formula & system & theory & remark & W 4f7/2 binding energy (referenced to the Fermi level, calibrated to one measured line) [eV] & binding energy offset of the tungsten 4f7/2 photoemission peak from the substrate's own peak [eV] \\
\hline
W(110), with half a layer of O in threefold hollows (2×1) & surface W atom (bonded to O and 10 W, and to C of the adsorbate; 1.1 Å below the adsorbate-free surface's top heavy atom; one of 2 alike) beside the adsorbed product of the step InMe3 → InMe2* + Me*, coverage 0.88 per nm² & RPBE ΔSCF on r2SCAN+rVV10 geometries & its lab check passed, but had no case like this; the product may have lower forms & 31.58 & 0.19 \\